Simulation summary

Formula & Space group & Theory & Calculated energy gap [eV] \\
\hline
Mg$_{16}$GeTe$_{18}$ & P3 & HSE & 1.73 \\
KBa$_6$SrBi$_3$Te$_3$ & R3 & HSE & 1.65 \\
CaGeF6 & R-3 & HSE & 8.99 \\
TcHg$_{8}$Mg$_{7}$Se$_{8}$S$_{8}$ & R3m, #160 & HSE & 1.18 \\